Compound & Space group & Case & Functional & Remark & Result \\
\hline
bare Si(001)-2×1 & - & band of the Ge-Si stretch of SiH3 bonded to Ge (mixed with the motion of the slab's own bonds; one mode per cell) at the reacting site after the step SiH4(g) → SiH3* + H* (at neighbouring atoms of two dimers in one row (bare Ge and bare Ge)), 2.4 nm² cell & GGA-PBEsol & not checked against measurements; the product may have lower forms; rough, from few k-points & in-plane infrared intensity Ix + Iy per cell 0.7 km/mol \\
aluminum nitride (AlN) & P6_3mc & wurtzite structure, in biaxial tension in (11-20), equal strains in the plane, free along its normal & r2SCAN meta-GGA & - & perpendicular strain ε⊥ at an in-plane biaxial strain of 12% -3.4 %; perpendicular strain ε⊥ at an in-plane biaxial strain of 14% -3.5 %; perpendicular strain ε⊥ at an in-plane biaxial strain of 16% -3.5 %; perpendicular strain ε⊥ at an in-plane biaxial strain of 18% -3.4 %; perpendicular strain ε⊥ at an in-plane biaxial strain of 20% -2.1 % \\